Calculated properties

| crystal | symmetry | method | volume [Å3/atom] |
|---|---|---|---|
| Ag3Al2Te4I | P1 | r2SCANh | 31.7 |